Formula; Case; Functional; Remark; Result
gaseous SnMe3(tBu); name: (tert-butyl)trimethyltin; G0W0@ωB97X-D3(BJ)//ωB97X-D3(BJ); not checked against measurements; "ionisation energy of occupied level 8, counted from the highest, degenerate levels grouped 14.3 eV; ionisation energy of occupied level 9, counted from the highest, degenerate levels grouped 15.0 eV; ionisation energy of occupied level 10, counted from the highest, degenerate levels grouped 15.9 eV; ionisation energy of occupied level 11, counted from the highest, degenerate levels grouped 18.0 eV; ionisation energy of occupied level 12, counted from the highest, degenerate levels grouped 21.7 eV; ionisation energy of occupied level 13, counted from the highest, degenerate levels grouped 22.2 eV"
substitutional CH on the S site in freestanding single-layer 1T-ZrS2; -; r2SCAN+rVV10; "a lower bound, as the guest's own compounds aren't counted; not checked against measurements"; "formation energy in the neutral charge state in the Zr-rich limit, with C referenced to graphite and H to gas-phase H2 1.43 eV; formation energy in the neutral charge state in the S-rich limit, with C referenced to graphite and H to gas-phase H2 4.02 eV"